Formula, Case, Method, Remark, +2/+1 trap level above the valence band edge of 4H-SiC [eV], +2/+1 defect level measured down from the conduction-band bottom of 4H-SiC [eV], (+2/+1) charge transition level above the VBM of amorphous SiO2 [eV], E_CBM(a-SiO2) − ε(+2/+1) [eV]
C-site Si near the boundary between SiO2 and polar-face 4H-SiC, "5.8 Å inside 4H-SiC from interface 2, where its C face (000-1) meets SiO2, site bonded to 4 Si", HSE06 hybrid DFT, one site in one model; one charge is only metastable; this method missed its lab check, -0.24, 3.38, 2.20, 5.27